Simulation summary

Calculations on Sn3Bi6Te11Se (space group Cm) with r2SCAN+rVV10 yield a mean distance from the Bi site to its 6 nearest neighbours of 3.155 Å.

With DFT-r2SCAN, we obtain for La₈Bi₂Te₄SeS (space group C2/m) a mean distance from the Bi site to its 6 nearest neighbours of 3.220 Å.

With DFT-r2SCAN, we obtain for Ta₂Nb₄As₃Bi₃ (space group Cm) a mean distance from the Bi site to its 6 nearest neighbours of 2.857 Å.

Calculations on Bi₂TeSe₂ (space group C2/m) with r2SCAN+D3(BJ) yield a mean distance from the Bi site to its 6 nearest neighbours of 3.017 Å.